Simulation summary

Ni2PTe2 [No. 194]
functional: r2SCAN+rVV10
density of states within about 0.4 eV of the Fermi level: 0.513 states/eV per atom

Sc6FeRu8Sn3 [No. 162], far pair
functional: r2SCAN+rVV10
density of states within about 0.4 eV of the Fermi level: 0.563 states/eV per atom
spin polarisation near the Fermi level: -4.02 %
net spin moment of the cell: 5.095 μB
largest spin moment on one atom: 2.812 μB

V4CuNi3 [No. 42]
functional: GGA-PBEsol
density of states within about 0.4 eV of the Fermi level: 1.096 states/eV per atom
energy of mixing from VNi and VCu in the Pmma structure: 8.667 meV/atom

TaSi2 [No. 153], Ag at the Ta position, 1 in 9
functional: optB86b-vdW
density of states within about 0.4 eV of the Fermi level: 0.311 states/eV per atom